Computed values

[PBEsol] cubic Cs2F6IrK in #225, (110)-oriented surface, 12.8 Å film: E_vac − E_CBM = 1.7 eV
[rVV10] monoclinic ZrSe3 (zirconium triselenide) in #11, zirconium-site tellurium, 1 in 8: substitutional energy = 4.9 eV
[HSE06] Sc2AgGa2 in P4/mbm, neutral Ga vacancy, 30-atom cell, from the pure elements (remark: doubtful: it includes the strain energy of another functional's geometry): E_f = 1.8 eV
[HSE06] rhombohedral Ag3AsCsPRb2 in #160: Hill shear modulus = 9.86 GPa, VRH-averaged elastic modulus E = 25.75 GPa, mixing enthalpy with respect to R-3m CsRb2Ag3As2 and R-3m CsRb2Ag3P2 = 0.674 meV atom⁻¹, VRH Poisson's ratio = 0.306, v_L (polycrystal) = 2.677 km/s, speed of sound (shear waves, polycrystal) = 1.415 km/s
[PBEsol] trigonal InN2Sc in #156, scandium-site lead (site 1 of 3), 1 in 9 (remark: doubtful: the moment doesn't fit the electron count, so bands are partly filled on this k-mesh): M_tot per cell = 0.875 μ_B, largest atomic spin magnetic moment = 0.137 μ_B
[DD-RSH-CAM] pyrochlore scandium disilicate: calculated band-gap energy = 7.3 eV
[r²SCAN] orthorhombic Co5Ti in #65, (100)-oriented surface, 3.5 Å film (remark: doubtful): magnetic moment = 1.2 Bohr magnetons per atom
[BEEF-vdW] monoclinic Co2Fe3Ni7 in #5, (001)-oriented surface, 12.1 Å film: work function Φ = 5.2 eV